Calculated properties

[r²SCAN+rVV10] In2SiS3 (space group P-1), (100) surface, ending in In over S, from the bulk band edges: ionization energy = 4.95 eV
[DFT-r2SCAN] cubic antiperovskite Ca3BiN(1 1 0), outermost layer half a plane of Ca, subsurface CaBiN, from the bulk band edges: ionization energy = 1.83 eV
[DFT-HSE06] trigonal SrCd2Sb2(10-12) (space group P-3m1), outermost layer Sb, subsurface Cd, from the bulk band edges: ionization energy = 4.41 eV
[DFT-HSE06] orthorhombic Sr3Cu2O5(1 1 2) (space group Immm), outermost layer SrO, subsurface SrO, from the bulk band edges: ionization energy = 4.27 eV
[DFT-HSE06] monoclinic Na2O2·8H2O(1 0 -1) (space group C2/c), outermost layer 2 H, subsurface H, from the bulk band edges: ionization energy = 5.80 eV
[DFT-r2SCAN] orthorhombic Mg14CdZnO16(0 0 1) (space group Pmmm), outermost layer Mg4O4, subsurface Mg4O4 and Mg4O4, from the bulk band edges: ionization energy = 3.99 eV
[r²SCAN+U] Fe2BP3O12 (space group P63/m), (0001) surface, ending in Fe over 3 O, from the bulk band edges: ionization energy = 6.24 eV
[DFT-HSE06] beta-Gd2B4O9(1 0 0), outermost layer half a plane of B, subsurface O, from the bulk band edges: ionization energy = 7.33 eV
[DFT-HSE06] orthorhombic LaY2TaO7(1 1 0) (space group Cmcm), outermost layer half a plane of O, subsurface 2 O and Y, from the bulk band edges: ionization energy = 7.10 eV
[DFT-HSE06] hexagonal Cs3Cr2Br9(10-11) (space group P63/mmc), outermost layer Br, subsurface Cs, from the bulk band edges: ionization energy = 6.61 eV
[DFT-HSE06] tetragonal Ca3SnS4(0 0 1) (space group P4/mmm), outermost layer SnS, subsurface CaS, from the bulk band edges: ionization energy = 4.34 eV
[DFT-HSE06] orthorhombic TlFe2S2(1 5 0) (space group Cmcm), outermost layer S, subsurface TlFe2, from the bulk band edges: ionization energy = 4.80 eV
[DFT-r2SCAN] Sc2O2S (space group P63/mmc), (10-12) surface, ending in Sc over O, from the bulk band edges: ionization energy = 4.23 eV
[DFT-r2SCAN] RbC2N7O6 (space group P-1), (100) surface, ending in half a plane of O over O, from the bulk band edges: ionization energy = 7.51 eV
[DFT-HSE06] rhodonite (CaMn4Si5O15), (1 -1 1) slab, outermost layer O, subsurface Mn (out of MnSiO2), O (out of MnO), Mn (out of MnO), SiO2 (out of MnSiO2), O and O, from the bulk band edges: ionization energy = 6.12 eV
[r²SCAN+U] orthorhombic Ba4Mn3O10(0 0 1) (space group Cmce), outermost layer half a plane of O, subsurface BaMnO2, Ba, 2 O, Mn, 2 O, Ba, BaMnO2, 2 O and Mn, from the bulk band edges: ionization energy = 5.75 eV